{"formula": "FeMoSe4Cl", "sg": "P4/nmm", "xc": "rVV10", "net magnetization [Bohr magnetons per atom]": 0.0}
{"formula": "Y4Co4InGa", "sg": "C2, no. 5", "case": "spin-restricted", "xc": "rMS-RPBEl", "calculated VBM–CBM gap [eV]": 0.0}
{"formula": "NiCu2", "sg": "Cmmm, no. 65", "xc": "r²SCAN", "mean atomic volume [Å^3/atom]": 11}
{"formula": "Co2As", "sg": "I4/mmm, no. 139", "xc": "SevenNet-l3i5 (machine-learned potential)", "isotropic shear modulus μ (Hill approximation) [GPa]": 43.69, "VRH-averaged elastic modulus E [GPa]": 119.8, "Γ-point frequency of the computational cell's topmost phonon branch [cm-1]": 264.3, "Poisson's ratio (Hill)": 0.371, "longitudinal wave velocity of the polycrystalline aggregate [km s⁻¹]": 5.148, "aggregate shear-wave velocity V_S [km s⁻¹]": 2.330}
{"formula": "Ba4Mg3Zn", "sg": "P4/mmm", "case": "+2.4% biaxial strain in the (001) plane", "xc": "LDA", "near-Fermi-level density of states (DOS, window half-width ≈ 0.2 eV) [states/eV per atom]": 0.810, "strain energy [meV atom⁻¹]": 3.746, "mean in-plane stress σ_∥ (positive = tensile) [GPa]": 0.599}
{"formula": "alpha-GeSe", "sg": "Pnma", "case": "-3% biaxial strain in the (001) plane", "xc": "rev-vdW-DF2", "strain energy [meV atom⁻¹]": 6.085, "mean in-plane stress σ_∥ (positive = tensile) [GPa]": -1.411}
{"formula": "Cd10SSeTe8", "sg": "C2/m", "xc": "GGA-PBEsol", "average nearest-neighbor distance at the 6-coordinate Cd site [Å]": 2.954}
{"formula": "1T-Lu2CCl2", "sg": "P-3m1", "xc": "rVV10", "isotropic shear modulus μ (Hill approximation) [GPa]": 26.43, "VRH-averaged elastic modulus E [GPa]": 66.57, "C11 [GPa]": 152.0, "C12 [GPa]": 36.00, "C13 [GPa]": 13.54}
{"formula": "Ge2Si", "sg": "P-62m, no. 189", "xc": "GGA-PBEsol", "mean atomic volume [Å^3/atom]": 18}
{"formula": "ZrFe2Pd9", "sg": "P4/mmm, no. 123", "xc": "r²SCAN", "net magnetization [Bohr magnetons per atom]": 0.8}
{"formula": "K4NaLiB2P4", "sg": "Cm", "case": "at 2 GPa", "xc": "GGA-PBEsol", "photon energy at which the absorption coefficient reaches 10 μm⁻¹ [eV]": 2.280, "reflectivity at 589 nm [%]": 28.64, "optical constant n at 589 nm": 3.296, "imaginary part of the refractive index at 589 nm": 0.144, "optical constant n at 193 nm": 1.774, "imaginary part of the refractive index at 193 nm": 1.593}
{"formula": "PdGeSi", "sg": "P4/nmm, no. 129", "xc": "MACE-MPA-0 (machine-learned potential)", "bulk modulus B_0 [GPa]": 83}
{"formula": "Ni5In2Bi", "sg": "I4/mmm, no. 139", "xc": "GGA-PBEsol", "C33 [GPa]": 172.2, "C44 [GPa]": 73.40, "Poisson's ratio (Hill)": 0.373}
{"formula": "Ga3NAs2", "sg": "P3m1, no. 156", "xc": "HSE06", "remark": "doubtful: it includes the strain energy of another functional's geometry", "formation enthalpy [eV per atom]": -0.2}
{"formula": "Sn3N4", "sg": "Pnma, no. 62", "xc": "r²SCAN", "minimum optical phonon frequency ω_min at the Γ point (imaginary modes negative) [cm-1]": -75.89}
{"formula": "Na2MgI4", "sg": "Cmmm, no. 65", "xc": "optB88-vdW", "m_h* (harmonic average over directions) [m_0]": 0.784}